N adatom on clean Au(111), adsorbate loading of 0.86 per nm² by vdW-DF2 (remark: the real surface's reconstruction is left out) → d_min(N_ads-Au_surf) 2.11 angstrom